With r2SCAN+rVV10, we obtain for PbSnTe4 in P-3m1, #164 a magnetic moment of 0.00 μ_B/atom.
With r2SCAN+rVV10, we obtain for Cs3Ga3As4O12 in P-43m, #215 a magnetic moment of 0.00 μ_B/atom.
Calculations on NaLiIn5 in P4/mmm, #123 with r²SCAN yield a magnetic moment of 0.00 μ_B/atom.
Calculations on Y3NiIn3Ga2 in P-62m with r²SCAN yield a magnetic moment of 0.00 μ_B/atom.
Calculations on TlSnIF2 in Cm, #8 with r²SCAN yield a magnetic moment of 0.00 μ_B/atom.
With r²SCAN, we obtain for AcPd3 in R-3m, #166 a magnetic moment of 0.00 μ_B/atom.
Calculations on AgAu2Sn3Sb3 in R3m with r²SCAN yield a magnetic moment of 0.00 μ_B/atom.
With r2SCAN+rVV10, we obtain for LuCl3 in Cmcm, #63 a magnetic moment of 0.00 μ_B/atom.
Calculations on MgZrIr2 in Fm-3m, #225 with r²SCAN yield a magnetic moment of 0.00 μ_B/atom.
With r²SCAN, we obtain for Sr3Cu3Zn in R3m, #160 a magnetic moment of 0.00 μ_B/atom.
With r2SCAN+rVV10, we obtain for SnP2O7 in R-3, #148 a magnetic moment of 0.00 μ_B/atom.
With r²SCAN, we obtain for ThRuSn in P4/nmm, #129 a magnetic moment of 0.00 μ_B/atom.
With r2SCAN+rVV10, we obtain for Pd3P2S8 in P-3m1, #164 a magnetic moment of 0.00 μ_B/atom.
With r²SCAN, we obtain for K3Ba2Bi2H in I-4m2, #119 a magnetic moment of 0.00 μ_B/atom.
With PBE, we obtain for Cs2AuC6 in P-3m1 a magnetic moment of 0.00 μ_B/atom.
Calculations on NaBiS2 in R-3m, #166 with r2SCAN+rVV10 yield a magnetic moment of 0.00 μ_B/atom.